Calculated properties

[HSE06@PBE] matlockite-type SrFCl in P4/nmm, Se at the Cl position, substitution level 1/8: calculated largest eigenvalue gap in the neighborhood of the Fermi level = 4.144 eV, calculated E_LUMO − E_HOMO = 1.547 eV, total magnetization of the cell = 1 Bohr magnetons, maximum local spin moment = 0.345 Bohr magnetons
[optB88-vdW] BaSi (100) surface in Cmcm, 9.9 Å thick layer: near-Fermi-level density of states (DOS, window half-width ≈ 0.2 eV) = 0.688 states/eV per atom
[LDA] NiPdCo, film, in (11-20) orientation,, slab thickness of about 8 Å: near-Fermi-level density of states (DOS, window half-width ≈ 0.2 eV) = 1.304 states/eV per atom, DOS spin polarization near EF = -71.79 %, maximum local spin moment = 1.918 Bohr magnetons
[PBE] ordered AlP₀.₅Sb₀.₅ (11-20) surface in R3m, 12.4 Å thick layer: calculated Eg^dir = 1.096 eV
[PBE] ordered Ge₀.₈₇₅Si₀.₁₂₅ in P3m1, As at the Si position, substitution level 1/4: unit-cell parameter a = 4.075 Å, c = 13.22 Å, mean distance between the dopant and its 4 nearest neighbours = 2.565 Å, relative variation of the volume per atom = 1.210 %
[TPSS] In2GaAlSb4 in R3m, neutral In-on-Ga antisite, 32-atom cell: calculated E_LUMO − E_HOMO = 0.039 eV
[r2SCAN] BaSrPt2Sb6 in C2, neutral Pt vacancy (site 2 of 2), 30-atom cell: near-Fermi-level density of states (DOS, window half-width ≈ 0.4 eV) = 0.387 states/eV per atom
[PBE+D3(BJ)] ordered Hf₀.₅Zr₀.₅SnS₄ in Pm, nanosheet, 2 monolayers: cleavage energy = 0.4 J m-2